Computed values

compound  symmetry  case  measured  method  remark  result
ilmenite-type nickel titanium oxide  -  P-on-Ti substitution, sublattice concentration 1/8  -  r2SCAN+rVV10  not the ground state  energy of substitution 5.3 eV
SnCdSeTe  R3m, rhombohedral  -  -  rev-vdW-DF2  -  average volume per atom 34 A^3/atom
ZrFe₂SrO₆  Pmn2₁, orthorhombic  (010) face, t_film = 11.0 Å  -  HSE06 hybrid DFT  not the ground state; doubtful: it includes the strain energy of another functional's geometry  specific surface energy 1.5 J/m^2
FeAl₉Ag₂Ti₄  Cm, monoclinic  well-separated dopants  -  DFT (PBEsol)  -  near-Fermi-level density of states (DOS, window half-width ≈ 0.4 eV) 0.543 states/eV per atom; spin polarisation in the vicinity of the Fermi level -10.63 %; total magnetization of the cell 3.572 Bohr magnetons; largest atomic spin magnetic moment 2.035 Bohr magnetons
ordered In₂.₅Ga₀.₅S₄  I-4, tetragonal  neutral In-site vacancy (6-fold site), supercell of 28 atoms  -  DFT-LDA  -  near-Fermi-level density of states (DOS, window half-width ≈ 0.4 eV) 0.115 states/eV per atom
OsTa  C2/c, monoclinic  -  OsTa (phase not stated): band gap 0 eV (a metal, no gap)  DFT (PBEsol)  -  calculated electronic band gap 0.0 eV
TlHg₂La  Fm-3m, cubic  -  -  DFT-LDA  -  near-Fermi-level density of states (DOS, window half-width ≈ 0.4 eV) 0.429 states/eV per atom
Pt₃V  Pm-3m, cubic  Nb-on-Pt substitution, sublattice concentration 1/24  -  r2SCAN meta-GGA  -  energy of substitution -0.2 eV
MgZn2Se3  I-4m2  (100) surface, 4.0 Å film  -  PBEsol+D3  doubtful: it includes the strain energy of another functional's geometry  specific surface energy 0.6 J/m^2
Ti₂Zr₃Mg  P4/mmm, tetragonal  -  -  EAM (force field)  -  elastic stiffness coefficient c44 54.27 GPa; polycrystalline Poisson's ratio ν (Hill average) 0.353; longitudinal wave velocity of the polycrystalline aggregate 5.314 km/s; transverse sound velocity vt of the polycrystalline aggregate 2.536 km/s; Debye temperature derived from elastic moduli 308.5 K
Nb₃Ti₅C₄  Cm, monoclinic  neutral C-site vacancy (site 3 of 3), supercell of 24 atoms  -  r2SCAN meta-GGA  -  mean outward displacement of first-shell atoms from the defect site 0.035 angstrom; maximum host-atom displacement 0.103 angstrom
PbKF₂Br  Cmcm, orthorhombic  (100) face, t_film = 5.9 Å  -  HSE06 hybrid DFT  -  electron affinity χ 2.3 eV
NH₄At  P-43m, cubic  -  -  DFT (PBEsol)  -  ΔEf -0.5 eV/atom
Ga₂Ni₂ScLa  P-3m1, trigonal  (10-10) face, t_film = 14.7 Å  -  HSE06 hybrid DFT  doubtful: the cells may differ in a second way, such as a distortion that only some of them made, so their differences needn't come from the stated change  WF 3.5 eV
BaYIn2  P4/mmm  neutral Y-on-In antisite, 32-atom cell, from the pure elements  -  rev-vdW-DF2  doubtful: it includes the strain energy of another functional's geometry  defect formation energy 1.5 eV
Mo₂CaO₄  Imma, orthorhombic  Cr-on-Mo substitution, sublattice concentration 1/8  -  r2SCAN+rVV10  -  total magnetization of the cell 0.000 Bohr magnetons; largest atomic spin magnetic moment 2.520 Bohr magnetons